Calculations on Ba3La2S6 (space group I4/mmm, No. 139) with PET-OMAD-S (machine-learned potential) yield a min. optical phonon freq. at Γ (imag. as negative) of -69.14 cm⁻¹.